r2SCAN+rVV10 gives a NdSb(100)/ScPt₃(100) junction a work of separation W_sep of 2.54 J/m², a minimum interfacial distance of 2.71 Å and a V_CPD of -1.28 eV.